Calculated properties

Task: estimate the DFT (r2SCAN) result for Y3MgIr8 (R3m).
Answer: resistivity times mean free path along worst axis 20.2 ×10⁻¹⁶ Ω m²

Q: What does r2SCAN+rVV10 give for Y<sub>2</sub>TeS (R3m)?
A: The resistivity times mean free path along worst axis is 309 ×10⁻¹⁶ Ω m².

Task: estimate the DFT (r2SCAN) result for NiCoTi<sub>2</sub> (Amm2).
Answer: resistivity times mean free path along worst axis 15.6 ×10⁻¹⁶ Ω m²

Q: What does DFT (r2SCAN) give for LaRhZn (Pnma)?
A: The resistivity times mean free path along worst axis is 27.4 ×10⁻¹⁶ Ω m².

Q: What does DFT (r2SCAN) give for Ga<sub>7</sub>Ba<sub>2</sub>Si (P-4m2)?
A: The resistivity times mean free path along worst axis is 105 ×10⁻¹⁶ Ω m².

Q: What does DFT (r2SCAN) give for AuAgZr (P-6m2)?
A: The resistivity times mean free path along worst axis is 12.3 ×10⁻¹⁶ Ω m².

Task: estimate the DFT (r2SCAN) result for Zn<sub>4</sub>IrMg (P6/mmm).
Answer: resistivity times mean free path along worst axis 21.2 ×10⁻¹⁶ Ω m²

Q: What does DFT (r2SCAN) give for Rh2Cu (C2/m)?
A: The resistivity times mean free path along worst axis is 13.8 ×10⁻¹⁶ Ω m² and the spin polarisation of current is 8 %.

Task: estimate the DFT (r2SCAN) result for Re<sub>3</sub>Tm<sub>2</sub>Si<sub>5</sub> (P4/mnc).
Answer: resistivity times mean free path along worst axis 73.3 ×10⁻¹⁶ Ω m²

Task: estimate the DFT (r2SCAN) result for intermetallic TbNiIn₂ (Cmcm).
Answer: resistivity times mean free path along worst axis 25.1 ×10⁻¹⁶ Ω m²

Q: What does DFT (r2SCAN) give for CeCm<sub>4</sub>N<sub>5</sub> (R-3m)?
A: The resistivity times mean free path along worst axis is 203 ×10⁻¹⁶ Ω m² and the spin polarisation of current is 59 %.

Task: estimate the DFT (r2SCAN) result for Zn<sub>5</sub>Au<sub>5</sub>Ca<sub>2</sub> (Pmmm).
Answer: resistivity times mean free path along worst axis 15.0 ×10⁻¹⁶ Ω m²

Task: estimate the DFT (r2SCAN) result for LiCa3PtO6 (R-3c).
Answer: resistivity times mean free path along worst axis 53.2 ×10⁻¹⁶ Ω m² and spin polarisation of current -99 %

Q: What does DFT (r2SCAN) give for Nb2ZnAl3 (P63/mmc)?
A: The resistivity times mean free path along worst axis is 22.2 ×10⁻¹⁶ Ω m².

Task: estimate the DFT (r2SCAN) result for Ru<sub>2</sub>LaP (Cmcm).
Answer: resistivity times mean free path along worst axis 63.1 ×10⁻¹⁶ Ω m²

Task: estimate the DFT (r2SCAN) result for SrPd2Ga4 (Pnma).
Answer: resistivity times mean free path along worst axis 32.0 ×10⁻¹⁶ Ω m²

Task: estimate the DFT (r2SCAN) result for GaMnB (Cmmm).
Answer: resistivity times mean free path along worst axis 90.0 ×10⁻¹⁶ Ω m²

Q: What does DFT (r2SCAN) give for Sr2Rh3Si (R-3m)?
A: The resistivity times mean free path along worst axis is 19.3 ×10⁻¹⁶ Ω m².

Task: estimate the DFT (r2SCAN) result for ZnAg<sub>2</sub>Sc<sub>8</sub> (C2/m).
Answer: resistivity times mean free path along worst axis 170 ×10⁻¹⁶ Ω m²

Q: What does DFT (r2SCAN) give for Ag<sub>5</sub>La<sub>3</sub> (Fdd2)?
A: The resistivity times mean free path along worst axis is 31.3 ×10⁻¹⁶ Ω m².

Q: What does DFT (r2SCAN) give for In<sub>2</sub>Ti<sub>3</sub>Hf<sub>3</sub> (Pmmm)?
A: The resistivity times mean free path along worst axis is 24.0 ×10⁻¹⁶ Ω m² and the spin polarisation of current is 2 %.

Q: What does DFT (r2SCAN) give for InNi<sub>6</sub>Si (P4/mmm)?
A: The resistivity times mean free path along worst axis is 32.6 ×10⁻¹⁶ Ω m².

Q: What does DFT (r2SCAN) give for CoFe<sub>3</sub> (P4/nmm)?
A: The resistivity times mean free path along worst axis is 13.2 ×10⁻¹⁶ Ω m² and the spin polarisation of current is 65 %.

Q: What does DFT (r2SCAN) give for CrW<sub>3</sub>B<sub>2</sub> (Fmm2)?
A: The resistivity times mean free path along worst axis is 14.6 ×10⁻¹⁶ Ω m² and the spin polarisation of current is -2 %.